Simulation summary

Q: What does PBEsol give for P substituting for Rh at the Σ3 (112)[1-10] symmetric tilt grain boundary in CsCl-type RhAl (one solute atom per 0.87 nm²) (remark: not checked against measurements)?
A: The E_seg,min (from a substitutional site in bulk RhAl, negative if bound) is -1.24 eV.